Within PET-MAD-S 1.6 (machine-learned potential), C8H4P2 (P21/c) (remark: doubtful: it includes the strain energy of another functional's geometry) is found to have a heat of formation of 0.31 eV atom⁻¹. cubic Rb<sub>3</sub>VTe<sub>4</sub> (No. 217) was studied in DFT (PBEsol), where its heat of formation equals -0.67 eV atom⁻¹.